DFT results

Task: estimate the strained cells' stresses (r²SCAN) result for BaO14Ta8 [No. 55].
Answer: longitudinal modulus M passed to AMSET 370 GPa

Task: estimate the strained cells' stresses (r²SCAN+rVV10) result for MgO4Te [No. 13].
Answer: longitudinal modulus M passed to AMSET 263 GPa

Task: estimate the strained cells' stresses (r²SCAN) result for Zn5Te4S [Imm2].
Answer: longitudinal modulus M passed to AMSET 89 GPa

Task: estimate the strained cells' stresses (r²SCAN+rVV10) result for AsBO3Sr3 [No. 194].
Answer: longitudinal modulus M passed to AMSET 118 GPa

Task: estimate the strained cells' stresses (r²SCAN) result for indium oxyhydroxide [No. 31].
Answer: longitudinal modulus M passed to AMSET 222 GPa

Task: estimate the strained cells' stresses (r²SCAN) result for magnesium cyanamide [No. 166] (temperature: 900, bands: hse06, carriers: holes, doping: 19).
Answer: longitudinal modulus M passed to AMSET 147 GPa

Q: What does strained cells' stresses (r²SCAN+rVV10) give for CuInMg2Se4 [No. 121] (temperature: 600, bands: hse06, carriers: holes, doping: 19)?
A: The longitudinal modulus M passed to AMSET is 82 GPa.

Q: What does strained cells' stresses (r²SCAN+rVV10) give for Ag2CaS2 [No. 164]?
A: The longitudinal modulus M passed to AMSET is 109 GPa.

Q: What does strained cells' stresses (r²SCAN+rVV10) give for AsInSZn [No. 160]?
A: The longitudinal modulus M passed to AMSET is 103 GPa.

Q: What does strained cells' stresses (r²SCAN+rVV10) give for AsIn2P [No. 122] (temperature: 600, carriers: holes, doping: 19)?
A: The longitudinal modulus M passed to AMSET is 107 GPa.

Q: What does strained cells' stresses (r²SCAN+rVV10) give for CaGeSe2 [No. 6]?
A: The longitudinal modulus M passed to AMSET is 75 GPa.

Q: What does strained cells' stresses (r²SCAN+rVV10) give for Cu2S3Si [No. 36] (temperature: 600, carriers: holes, doping: 19)?
A: The longitudinal modulus M passed to AMSET is 145 GPa.